According to r2SCAN+rVV10, the etch step *OH + *OH → *O + H2O(g) (H2O forming from OH and a neighbouring OH; once the site has reacted with 2 HBr) on clean hexagonal La2O3(0001) (in-plane cell area of 1.20 nm²) has a O-H distance at the transition state (a bond that the reaction forms) of 1.09 Å, a scissile O–H bond length in the transition structure of 1.40 Å, a O-La distance at the transition state (a bond that the reaction breaks, shortest of 3) of 2.63 Å, a O-La distance at the transition state (a bond that the reaction breaks, longest of 3) of 4.47 Å and a TS imaginary frequency (lower bound) of 232 1/cm.